DFT results

* BaAgScSe3 (No. 63): r2SCAN+rVV10 average QTAIM charge of Ag 0.14 e, average QTAIM charge of Ba 1.45 e, average QTAIM charge of Sc 1.82 e, average QTAIM charge of Se -1.13 e
* TaVCr (No. 74): r2SCAN average QTAIM charge of Ta 0.47 e, average QTAIM charge of V 0.20 e, average QTAIM charge of Cr -0.68 e
* Sc2PtSi (No. 38): r2SCAN average QTAIM charge of Sc 1.62 e, average QTAIM charge of Pt -2.02 e, average QTAIM charge of Si -1.21 e
* HfNbGe (No. 62): r2SCAN average QTAIM charge of Hf 1.34 e, average QTAIM charge of Nb 0.31 e, average QTAIM charge of Ge -1.65 e
* Pd5RhTe12 (No. 12): r2SCAN+rVV10 average QTAIM charge of Pd -0.16 e, average QTAIM charge of Rh -0.20 e, average QTAIM charge of Te 0.08 e
* Mg2Zn4Ga3 (P-1): r2SCAN average QTAIM charge of Mg 1.58 e, average QTAIM charge of Zn -0.37 e, average QTAIM charge of Ga -0.56 e
* ZnZr6N3 (No. 11): r2SCAN average QTAIM charge of Zn -1.50 e, average QTAIM charge of Zr 1.22 e, average QTAIM charge of N -1.94 e
* Ba5LaPd4 (No. 12): r2SCAN average QTAIM charge of Ba 0.88 e, average QTAIM charge of La 1.47 e, average QTAIM charge of Pd -1.47 e
* Sc4NiGa (C2/c): r2SCAN average QTAIM charge of Sc 1.21 e, average QTAIM charge of Ni -2.28 e, average QTAIM charge of Ga -2.55 e
* BaTa4O11 (No. 155): r2SCAN average QTAIM charge of Ba 1.65 e, average QTAIM charge of Ta 3.05 e, average QTAIM charge of O -1.26 e
* Sc2Ni17C3 (No. 166): r2SCAN average QTAIM charge of Sc 1.75 e, average QTAIM charge of Ni -0.02 e, average QTAIM charge of C -1.04 e
* Zr5RhZn4 (No. 123): r2SCAN average QTAIM charge of Zr 1.21 e, average QTAIM charge of Rh -1.71 e, average QTAIM charge of Zn -1.08 e
* Ti5H6 (No. 71): r2SCAN average QTAIM charge of Ti 0.99 e, average QTAIM charge of H -0.82 e
* K2VPN4 (I-4): r2SCAN average QTAIM charge of K 0.83 e, average QTAIM charge of V 2.03 e, average QTAIM charge of P 3.60 e, average QTAIM charge of N -1.82 e
* SrRhAl3 (No. 129): r2SCAN average QTAIM charge of Sr 1.24 e, average QTAIM charge of Rh -2.46 e, average QTAIM charge of Al 0.41 e
* sodium triniobate (NaNb3O8) (No. 72): r2SCAN average QTAIM charge of Na 0.90 e, average QTAIM charge of Nb 2.88 e, average QTAIM charge of O -1.19 e